* MgSnF$_6$ (R$\bar{3}$, #148), Sn-site Sb, 1 in every 4 substituted: HSE substitution energy E$_{sub}$ 2.45 eV
* La$_2$PtPdP$_2$ (P$\bar{6}$m2, #187), P-site S (next to 3 Pd), 1 in every 8 substituted: HSE substitution energy E$_{sub}$ -0.21 eV